Computed values

tetragonal Zr₂SiAsSe₂ (P-4m2) by r²SCAN+rVV10 → imaginary dielectric function ε_2 (interband only) at 3 eV 16, imaginary dielectric function ε_2 (interband only) at 5 eV 14
orthorhombic BaCaAuTe₃ (Cmcm) by r²SCAN+rVV10 → imaginary dielectric function ε_2 (interband only) at 3 eV 3.3, imaginary dielectric function ε_2 (interband only) at 5 eV 8.7
tetragonal Sr₁₀Bi₄O₃ (I4/mmm) by r²SCAN+rVV10 → imaginary dielectric function ε_2 (interband only) at 0.5 eV 28, imaginary dielectric function ε_2 (interband only) at 0.75 eV 14, imaginary dielectric function ε_2 (interband only) at 1 eV 8.0, imaginary dielectric function ε_2 (interband only) at 1.25 eV 3.7, imaginary dielectric function ε_2 (interband only) at 1.5 eV 1.2, imaginary dielectric function ε_2 (interband only) at 2 eV 0.32
hexagonal Y₃PdIn₃Ge₂ (P-62m) by r2SCAN → imaginary dielectric function ε_2 (interband only) at 3 eV 17, imaginary dielectric function ε_2 (interband only) at 5 eV 6.9
orthorhombic SrIn₃ (Cmcm) by r2SCAN → imaginary dielectric function ε_2 (interband only) at 0.5 eV 67, imaginary dielectric function ε_2 (interband only) at 0.75 eV 47, imaginary dielectric function ε_2 (interband only) at 1 eV 47, imaginary dielectric function ε_2 (interband only) at 1.25 eV 40, imaginary dielectric function ε_2 (interband only) at 1.5 eV 30, imaginary dielectric function ε_2 (interband only) at 2 eV 22
orthorhombic La₂IrPt (Amm2) by r2SCAN → imaginary dielectric function ε_2 (interband only) at 0.5 eV 19, imaginary dielectric function ε_2 (interband only) at 0.75 eV 12, imaginary dielectric function ε_2 (interband only) at 1 eV 11, imaginary dielectric function ε_2 (interband only) at 1.25 eV 16, imaginary dielectric function ε_2 (interband only) at 1.5 eV 24, imaginary dielectric function ε_2 (interband only) at 2 eV 25
hexagonal RuBr₃ (P6₃/mcm) by r²SCAN+rVV10 → imaginary dielectric function ε_2 (interband only) at 3 eV 3.5, imaginary dielectric function ε_2 (interband only) at 5 eV 5.6
CaCu5-type LaNi₅ by r2SCAN → imaginary dielectric function ε_2 (interband only) at 3 eV 12, imaginary dielectric function ε_2 (interband only) at 5 eV 7.6